First-principles data

Calculations on HgPtCl6 in C2/m with vdW-DF2 yield a hole mass (harmonic mean over directions) of 1.847 m_e.
With PBEsol+DMFT, we obtain for a sheet of NbTe2 in P63/mmc (3 layers) a largest lasting moment of a d shell in the paramagnet of 0.264 μB, a largest instantaneous moment of a d shell of 1.776 μB and a mass enhancement of the quasiparticles of 1.157.
With N12, we obtain for the (001) surface of TmVO4 in I41/a (5.5 Å film) an ionization potential of 7.2 eV.
With r²SCAN, we obtain for a (010) slab of SbScTi$_{2}$ in #63 (9.8 Å thick layer) a density of states within about 0.2 eV of the Fermi level of 1.448 states/eV per atom.